Simulation summary

| Crystal | Space group | Functional | Theoretical least direct gap [eV] |
|---|---|---|---|
| CsSeS | C2/c, #15 | r2SCAN+rVV10 | 0.83 |
| BaIn2P2 (barium indium phosphide) | P6_3/mmc, #194 | r2SCAN meta-GGA | 0.51 |